Simulation summary

At the HSE06 on r2SCAN geometries level, an H atom (neighbours In at 1.84 Å (which has 5 O), In at 2.30 Å (5 O); nearest O at 2.63 and 2.67 Å) at interstitial H (charge -1; as H on metal; nearest metals In at 1.8 Å, In at 2.3 Å, Ga at 3.2 Å, Zn at 3.5 Å and Ga at 3.5 Å) in a-InGaZnO4 (low density, 5.53 g/cc) (remark: such values missed their lab check, which had only other elements; a learned potential made the glass; usually not the lowest form at this charge) shows a ²H quadrupole coupling constant C_Q of 0.040 MHz and an asymmetry parameter η of the electric field gradient tensor of 0.38.

At the transition-state theory on HSE06-D3(BJ)//r2SCAN+rVV10 level, bis(acetylacetonato)dicarbonylruthenium adsorbed on a full inhibitor layer of acetic acid (bound by AcOH + OH* → C2H3O2* + H2O; 3.4 per nm²) on amorphous SiO2 surface bearing 4.1 OH groups per nm² (A = 1.45 nm² per cell) (remark: not checked against measurements; crowded by its periodic images; one patch of a glass that a learned potential made; the slab has a lower form; with estimated vibrations) shows an Arrhenius parameter Ea of molecular desorption at 250 °C of 0.95 eV, a log10(k_des/s⁻¹) for molecular desorption at 150 °C of 7.4, a log10(k_des/s⁻¹) for molecular desorption at 250 °C of 9.6 and a log10(k_des/s⁻¹) for molecular desorption at 350 °C of 11.0.

According to r2SCAN+rVV10, tricarbonyl(cycloheptatriene)molybdenum adsorbed on a full inhibitor layer of butanal (bound by butanal → C4H7O* + ½ H2; 5.9 per nm²) on clean Mo(110) (A = 1.54 nm² per cell) (remark: not checked against measurements) has an adsorption energy of the intact molecule, negative when bound of -0.59 eV.

At the r2SCAN on r2SCAN+rVV10 geometries level, a surface Hf atom (bonded to 5 O, and to 2 Cl of the adsorbate; 0.7 Å below the adsorbate-free surface's top heavy atom) beside reacted TiCl4 (split into Cl3Ti (on Hf and O) and Cl (on Hf)) on bare m-HfO2(001) surface (adsorbed at an areal density of 0.95/nm²) (remark: the surface is metastable, as it has a lower form; other products may be lower) shows a ground-state partial charge on Hf from Bader analysis of 2.59 e and a Bader charge of Hf with the core hole (hole charge included) of 2.70 e.